Calculated properties

Q: What does DFT-HSE06 give for F incorporated on the Te sublattice (F_Te) in zinc blende CdTe (F-43m)?
A: The nearest-neighbour F–Cd distance, charge state -1 is 2.23 Å and the off-center displacement of F (charge state -1) is 1.22 Å.

Q: What does r2SCAN+rVV10 give for F in an interstitial position (F_i) in wurtzite CdSe?
A: The nearest-neighbour F–Cd distance, charge state +1 is 2.23 Å.